DFT results

reaction Ru(cyclo[C(CH2)CHCHCHCH])(MeCp)* → Ru(MeCp)* + cyclo[C(CH2)CHCHCHCH]* on Ru(0001) / harmonic transition-state theory on RPBE//rev-vdW-DF2 / log10 of the forward rate constant in s⁻¹ at 200 °C: 12.0 / log10 of the forward rate constant in s⁻¹ at 300 °C: 12.2 / log10 of the forward rate constant in s⁻¹ at 400 °C: 12.4 / lg(k_rev/s⁻¹) at 300 °C, site-normalised, unit coverages: 2.1